Calculated properties

pristine (110) face of RuAl, ordered monolayer of the thiol C11H24S (R-SH → RS* + ½ H2, R = undecyl), 5.32 × 10¹⁴ molecules/cm², 2 per cell | r2SCAN+rVV10 on rev-vdW-DF2 geometries (remark: not checked against measurements; r2SCAN+rVV10's magnetism here may be an artefact) | per-molecule reaction energy ΔE_r (from the uncoated surface and gaseous reactant, ΔE_r < 0 favorable): -2.95 eV | substrate work function before coating: 4.81 eV
Ir(111) (clean surface), ordered monolayer of the phosphonic acid C6H7O3P (R-PO(OH)2 → RPO3H* + ½ H2, R = phenyl), 4.49 × 10¹⁴ molecules/cm², 2 per cell | optB88-vdW on rev-vdW-DF2 geometries (remark: not checked against measurements; a thicker slab probably binds a little more strongly) | per-molecule reaction energy ΔE_r (from the uncoated surface and gaseous reactant, ΔE_r < 0 favorable): -1.81 eV
bare rutile SnO2(110), ordered monolayer of the phosphonic acid C12H27O3P (R-PO(OH)2 → RPO3H* + H*, R = dodecyl, H* on a surface anion), 4.66 molecules per nm², 2 per cell | r2SCAN+rVV10 on rev-vdW-DF2 geometries (remark: not checked against measurements; sensitive to the slab's thickness; not every molecule is bonded to the surface) | per-molecule reaction energy ΔE_r (from the uncoated surface and gaseous reactant, ΔE_r < 0 favorable): -3.80 eV
Rh(111) (clean surface), ordered monolayer of the thiol C7H8S (R-SH → RS* + ½ H2, R = benzyl), 4.6 × 10¹⁴ molecules/cm², 2 per cell | r2SCAN+rVV10 on rev-vdW-DF2 geometries (remark: not checked against measurements) | per-molecule reaction energy ΔE_r (from the uncoated surface and gaseous reactant, ΔE_r < 0 favorable): -2.41 eV | substrate work function before coating: 5.25 eV
bare (101) surface of anatase TiO2, ordered monolayer of the sulfonic acid C10H5F17O3S (R-SO3H → RSO3* + H*, R = 1H,1H,2H,2H-perfluorodecyl, H* on a surface anion), 3.45 × 10¹⁴ molecules/cm², 2 per cell | r2SCAN+rVV10 on rev-vdW-DF2 geometries (remark: not checked against measurements) | per-molecule reaction energy ΔE_r (from the uncoated surface and gaseous reactant, ΔE_r < 0 favorable): -2.74 eV
pristine (10-10) face of GaN, ordered monolayer of the phosphonic acid C12H24F3O3P (R-PO(OH)2 → RPO3H* + H*, R = 12,12,12-trifluorododecyl, H* on a surface anion), 4.06 × 10¹⁴ molecules/cm², 2 per cell | BEEF-vdW on rev-vdW-DF2 geometries (remark: not checked against measurements; protons moved, so the layer isn't quite the equation's product) | per-molecule reaction energy ΔE_r (from the uncoated surface and gaseous reactant, ΔE_r < 0 favorable): -4.71 eV
bare Cu(110), ordered monolayer of the carboxylic acid C9H18O2 (R-COOH → RCOO* + ½ H2, R = octyl), 5.58 molecules per nm², 1 per cell | rev-vdW-DF2 (remark: not checked against measurements; a thicker slab binds a little more weakly) | per-molecule reaction energy ΔE_r (from the uncoated surface and gaseous reactant, ΔE_r < 0 favorable): -1.70 eV | SAM formation energy per area vs the unfunctionalized surface and gas-phase precursor (favorable when negative): -9.5 eV/nm²
Ni(111) (clean surface), ordered monolayer of the alkyne C10H18 (R-C≡CH → RCC* + ½ H2, R = octyl), 5.5 × 10¹⁴ molecules/cm², 2 per cell | optB88-vdW on rev-vdW-DF2 geometries (remark: not checked against measurements) | per-molecule reaction energy ΔE_r (from the uncoated surface and gaseous reactant, ΔE_r < 0 favorable): -2.54 eV
Ta(110) (clean surface), ordered monolayer of the alcohol C8H18O (R-OH → RO* + ½ H2, R = octyl), 3.72 × 10¹⁴ molecules/cm², 2 per cell | r2SCAN+rVV10 on rev-vdW-DF2 geometries (remark: not checked against measurements) | per-molecule reaction energy ΔE_r (from the uncoated surface and gaseous reactant, ΔE_r < 0 favorable): -3.01 eV | substrate work function before coating: 5.01 eV
bare β-Ga2O3(010), ordered monolayer of the sulfonic acid C4H10O3S (R-SO3H → RSO3* + H*, R = butyl, H* on a surface anion), 4.37 molecules per nm², 3 per cell | rev-vdW-DF2 (remark: not checked against measurements; the uncoated surface has a lower, rebuilt form) | per-molecule reaction energy ΔE_r (from the uncoated surface and gaseous reactant, ΔE_r < 0 favorable): -2.93 eV | SAM formation energy per area vs the unfunctionalized surface and gas-phase precursor (favorable when negative): -12.8 eV/nm²
pristine (10-10) face of AlN, ordered monolayer of the carboxylic acid C8H8O2 (R-COOH → RCOO* + H*, R = benzyl, H* on a surface anion), 3.24 × 10¹⁴ molecules/cm², 1 per cell | optB88-vdW on rev-vdW-DF2 geometries (remark: not checked against measurements) | per-molecule reaction energy ΔE_r (from the uncoated surface and gaseous reactant, ΔE_r < 0 favorable): -5.28 eV
pristine (110) surface of rutile GeO2, ordered monolayer of the amine C6H7N (R-NH2 → RNH2*, R = phenyl), 4.2 × 10¹⁴ molecules/cm², 3 per cell | optB88-vdW on rev-vdW-DF2 geometries (remark: not checked against measurements; sensitive to the slab's thickness; not every molecule is bonded to the surface) | per-molecule reaction energy ΔE_r (from the uncoated surface and gaseous reactant, ΔE_r < 0 favorable): -1.69 eV
bare tetragonal SrTiO3(001), SrO-ended, ordered monolayer of the sulfonic acid C6H6O3S (R-SO3H → RSO3* + H*, R = phenyl, H* on a surface anion), 3.3 molecules per nm², 1 per cell | r2SCAN+rVV10 on rev-vdW-DF2 geometries (remark: not checked against measurements) | per-molecule reaction energy ΔE_r (from the uncoated surface and gaseous reactant, ΔE_r < 0 favorable): -3.34 eV
Al(111) (clean surface), ordered monolayer of the thiol C12H23F3S (R-SH → RS* + ½ H2, R = 12,12,12-trifluorododecyl), 3.63 × 10¹⁴ molecules/cm², 1 per cell | r2SCAN+rVV10 on rev-vdW-DF2 geometries (remark: not checked against measurements; a thicker slab binds a little more weakly) | per-molecule reaction energy ΔE_r (from the uncoated surface and gaseous reactant, ΔE_r < 0 favorable): -2.24 eV
bare NiAl(110), ordered monolayer of the amine C10H6F17N (R-NH2 → RNH2*, R = 1H,1H,2H,2H-perfluorodecyl), 2.47 molecules per nm², 2 per cell | rev-vdW-DF2 (remark: not checked against measurements) | per-molecule reaction energy ΔE_r (from the uncoated surface and gaseous reactant, ΔE_r < 0 favorable): -1.64 eV | SAM formation energy per area vs the unfunctionalized surface and gas-phase precursor (favorable when negative): -4.1 eV/nm² | substrate work function before coating: 4.89 eV
Ag(111) (clean surface), ordered monolayer of the phosphonic acid C6H7O3P (R-PO(OH)2 → RPO3H* + ½ H2, R = phenyl), 3.47 × 10¹⁴ molecules/cm², 1 per cell | rev-vdW-DF2 (remark: not checked against measurements) | per-molecule reaction energy ΔE_r (from the uncoated surface and gaseous reactant, ΔE_r < 0 favorable): -1.32 eV | SAM formation energy per area vs the unfunctionalized surface and gas-phase precursor (favorable when negative): -4.6 eV/nm² | substrate work function before coating: 4.81 eV